Compound & System & Method & Remark & Result \\
\hline
gas-phase dissociative electron attachment e⁻ + SiMe3(StBu) → SiMe2(StBu) + CH3⁻ & - & CCSD(T)//ωB97X-D3(BJ) & not checked against measurements & thermochemical threshold energy at 0 K 3.76 eV \\
4H-SiC (P63mc) with Pb on 2.78% of the Si sites (1.3×10²¹ cm⁻³) & periodic array of neutral dopants, site beside 4 C (hexagonal), at the undoped r2SCAN lattice, site symmetry 3m, no spin-orbit coupling & LAK on r²SCAN geometries & not checked against measurements; another form is close in energy, and other methods may prefer it & shift of the valence band edge on doping (aligned at the host's cores) 0.114 eV; spectral weight kept by the valence band edge 74 %; share of the valence band edge on Pb 7.3 %; shift of the conduction band edge on doping (aligned at the host's cores) 0.040 eV; spectral weight kept by the conduction band edge 97 %; share of the conduction band edge on Pb 1.7 % \\
the gas-phase abstraction SiH(CH3)3 + F → Si(CH3)3 + HF & - & PBE0-D3(BJ) on a saddle from the learned potential OrbMol-v2 & not checked against measurements; DFT didn't confirm this saddle & transition-state electronic energy relative to the separated reactants (doublet path) -8.0 kJ/mol \\
a-InZnO (In:Zn = 1:5) & In atom (bonded to 6 O at 2.06 to 2.55 Å), defect-free quenched configuration #3 & LAK on r²SCAN geometries & such values missed their lab check, which had only other elements; a learned potential made the glass & quadrupole coupling C_Q of ¹¹⁵In 180 MHz \\